Calculated properties

formula; symmetry; case; theory; remark; formation energy [eV per atom]; experiment
Cr4AlGa; P4/nmm; 2 + 2 superlattice; rSCAN; doubtful: it includes the strain energy of another functional's geometry; 0.06; -
WZr₂SiGe; #26; 2 + 2 superlattice; PET-MAD-S 1.6 (machine-learned potential); -; -0.70; -
HfNb₂ intermetallic; #63; -; BEEF-vdW; doubtful: it includes the strain energy of another functional's geometry; 0.06; -
Mg3ZnSeSTe2; Pm; 2 + 2 superlattice; DFT-LDA; doubtful: it includes the strain energy of another functional's geometry; -0.92; -
Co2Cu; I4/mmm; -; WC; -; 0.12; -
ordered Ba₀.₅Sr₀.₅S₃; #7; 2 + 2 superlattice; DFT-LDA; doubtful: it includes the strain energy of another functional's geometry; -1.18; -
CuIrAl₄ intermetallic; #59; 2 + 2 superlattice; BEEF-vdW; -; -0.41; -
IrCo4; I4/m; -; GGA-PBEsol; -; 0.04; -
In8TeSeS2; Pmm2; 1 + 1 superlattice; r²SCAN; -; -0.36; -
indium orthovanadate; #88; -; MS0; doubtful: it includes the strain energy of another functional's geometry; -2.13; -
HfSn₂ intermetallic; #63; -; PET-MAD-S 1.6 (machine-learned potential); -; -0.22; -
ZrRb₂I₃Br₃; #160; 1 + 1 superlattice; GGA-PBEsol; -; -1.60; -
ordered InBr₀.₅Cl₀.₅; #59; 4 + 4 superlattice; DFT-LDA; doubtful: it includes the strain energy of another functional's geometry; -0.85; -
tungsten dinitride; #187; -; GGA-PBEsol; -; -0.52; -
Pd3Al; Pm-3m; -; r²SCAN; -; -0.61; -
HfPdNiGa; F-43m; -; MS2; doubtful: it includes the strain energy of another functional's geometry; -0.61; -
B19 AuTi; #51; -; DFT-LDA; doubtful: it includes the strain energy of another functional's geometry; -0.40; -
MgMnSe2; P4/nmm; 2 + 2 superlattice; r²SCAN; not the ground state; -1.17; -
TaIr3; P63/mmc; -; HSE; doubtful: it includes the strain energy of another functional's geometry; -0.85; -
TaNbGaC (tantalum niobium gallium carbide); #6; 1 + 1 superlattice; GGA-PBEsol; -; -0.60; -
Nb₂Fe intermetallic; #139; -; MS-B86bl; -; -0.01; -
orthorhombic copper germanium selenide; #44; -; r²SCAN; -; -0.30; formation enthalpy = -173.9 kJ/mol (298 K, EMF)
D019 trititanium aluminide; -; -; WC; doubtful: it includes the strain energy of another functional's geometry; -0.29; formation enthalpy = -101.2 kJ/mol (from fcc Al and alpha-Ti)
SnPd₄Ca₂GeSi₂; #99; 1 + 1 superlattice; GGA-PBEsol; -; -0.77; -
Sc4AuCuAgCd; R-3m; 2 + 2 superlattice; optPBE-vdW; -; -0.43; -
Ba2TaNbO6; Pmma; 2 + 2 superlattice; BEEF-vdW; -; -2.94; -
W₂Ti₂S₅Se₃; #8; -; GAM; doubtful: it includes the strain energy of another functional's geometry; -0.39; -
Ba₃PtPd₄Au₄ intermetallic; #12; 1 + 1 superlattice; MS1; doubtful: it includes the strain energy of another functional's geometry; -0.60; -
chromium monocarbide; #194; -; GGA-PBEsol; -; -0.08; -
Ca₂AgO₃ (calcium silver oxide); #12; -; RPA@r2SCAN; -; -2.15; -
AuAgK₂Rb₂P₂; #5; 1 + 1 superlattice; PET-OMat-S (machine-learned potential); -; -0.41; -
ZrTa2MoS8; Cm; -; optPBE-vdW; doubtful: it includes the strain energy of another functional's geometry; -1.18; -